First-principles data

BEEF-vdW gives orthorhombic InPt2Mg (Pmm2) a lowest Γ-point phonon frequency excluding acoustic modes (imaginary reported as negative) of 20.64 1/cm. WC predicts that zinc-blende CdSe (F-43m) (+1.5% biaxial strain in the (111) plane) has an energy relative to the unstrained structure of 3.174 meV per atom and an average in-plane normal stress (+ tensile, − compressive) of 1.234 GPa.